Computed values

At the GGA-PBEsol level, a coherent, periodic (110) multilayer of perovskite-phase SrTiO3 and BaZrO3 (3 and 1 cation planes in turn, stress-free, space group Pmc21, pseudocubic axes a ≤ b) (remark: not checked against measurements; the cell is polar, so this may be a frozen ferroelectric's response; its symmetry isn't settled; omits the quantum motion that keeps real SrTiO3 non-polar) shows an ionic polarization from formal charges of 20.5 μC/cm². According to DFT-LDA, (Dy + Ta)-doped rutile TiO2 (8-f.u. cell, Ti sites substituted with 1 Dy and 1 Ta) (most stable of the configurations tested, unstressed, monoclinic Cm, axes as in ideal rutile with a ≤ b) (remark: not checked against measurements; the cell is polar, so this may be a frozen ferroelectric's response; its symmetry isn't settled; undoped rutile TiO2 comes out much too soft; includes local shifts around the defects) has an ionic polarization from formal charges of 3.1 μC/cm². At the r²SCAN+rVV10 level, perovskite-phase SrTiO3 with Zr occupying 1 of the Ti sites in 4 formula units (P1 film in (001) orientation, strained +1% along both in-plane directions, a ≤ b in the pseudocubic basis) (remark: not checked against measurements; for one orientation of the dopants; the cell is polar, so this may be a frozen ferroelectric's response; omits the quantum motion that keeps real SrTiO3 non-polar; includes local shifts around the defects) shows an ionic polarization from formal charges of 17.8 μC/cm². According to DFT-LDA, perovskite-phase SrTiO3 with Hf occupying 1 of the Ti sites in 4 formula units (P1 film in (110) orientation, strained +2% along both in-plane directions, a ≤ b in the pseudocubic basis) (remark: not checked against measurements; for one orientation of the dopants; the cell is polar, so this may be a frozen ferroelectric's response; omits the quantum motion that keeps real SrTiO3 non-polar; includes local shifts around the defects) has an ionic polarization from formal charges of 13.7 μC/cm².